DFT results

* tetragonal Sr₄SbTe₂Cl (I4/mmm, #139), +2.4% biaxial strain parallel to (100): r2SCAN energy relative to the unstrained cell 9.075 meV/atom, mean in-plane stress, positive in tension 1.551 GPa
* Mn2FeNi (Pmm2): LDA volume 9.9 Å³/atom
* rhombohedral In₃Al₂P₂Sb₃ (R3m, #160), +3% strain along the [11̄00] axis, no transverse cell relaxation: HSEsol energy relative to the unstrained cell 7.689 meV/atom, uniaxial stress, positive in tension 2.796 GPa
* monoclinic MgZnSi₂As₄ (Pc, #7): PET-OMat-S (machine-learned potential) volume 23.2 Å³/atom